crystal & system & theory & remark & initial-state contribution to the In 1s binding energy shift from the average over In atoms in the defect-free film [eV] & initial-state chemical shift of the In 1s XPS binding energy from the same atom's defect-free value [eV] \\
\hline
amorphous InGaZnO4 & In atom (bonded to 4 O; to 5 O without the defect; 2.70 Å from the defect) at interstitial H (charge -1; as a hydroxyl; nearest metals Zn at 2.6 Å, Ga at 2.7 Å, In at 2.7 Å, Zn at 2.8 Å and Ga at 2.8 Å) & r2SCAN & not checked against measurements; a learned potential made the glass; metals trap two of the electrons, and in HSE06 such forms are almost never as stable as charge +1; without the cell's charged background, about 0.2 eV higher per unit of positive charge; with the core hole its sign may differ & 0.64 & 0.33 \\